Zr grain-boundary diffusion in fcc Rh along the Σ5 (310)[001] symmetric tilt boundary; DFT-PBEsol (remark: the same calculation in r2SCAN missed its lab check; may depend on the cell's width); segregation energy from its most stable site in bulk Rh (negative if bound) -1.01 eV